First-principles data

When Sr2Ga5Ge3 (P-4m2) is calculated with r²SCAN, the plasma frequency is 5.41 eV, the rms Fermi velocity is 9.87 ×10⁵ m/s, the resistivity times mean free path is 18.2 ×10⁻¹⁶ Ω m², the lowest plasma frequency is 1.33 eV, the highest plasma frequency is 6.56 eV and the resistivity times mean free path along best axis is 12.6 ×10⁻¹⁶ Ω m².